DFT-r2SCAN run on Si dangling bond back-bonded to two Si and one O near the SiO2/Si(001) interface, Fermi level at the VBM of Si, H2 molecules as reference, 1.3 Å into Si from interface 1 (remark: one site in one model; not checked against measurements) finished: formation energy of the charge state +1 defect from the hydrogen-passivated site = 1.31 eV, formation energy of the charge state 0 defect from the hydrogen-passivated site = 1.32 eV, formation energy of the charge state -1 defect from the hydrogen-passivated site = 2.28 eV
LAK run on InPdSr (Pnma), r2SCAN-relaxed structure, b < a < c finished: ρ₀λ product along a (constant mean free path approximation) = 25.5 ×10⁻¹⁶ Ω m², resistivity–mean free path product for transport along b, constant-λ approximation = 11.9 ×10⁻¹⁶ Ω m², product of bulk resistivity and electron mean free path for current along c, with constant mean free path = 35.4 ×10⁻¹⁶ Ω m², resistivity-mean free path product ρλ in the constant-λ approximation (from the orientationally averaged conductivity) = 19.8 ×10⁻¹⁶ Ω m²